Simulation summary

crystal & symmetry & theory & excess enthalpy over a mechanical mixture of P63/mmc ScCuO$_2$ and P63/mmc ScAgO$_2$ [meV atom⁻¹] & hole effective mass m$_h$* harmonically averaged over directions [mₑ] \\
\hline
Sc4CuAg3O8 & Imm2 & PBEsol & 6.674 & 1.727 \\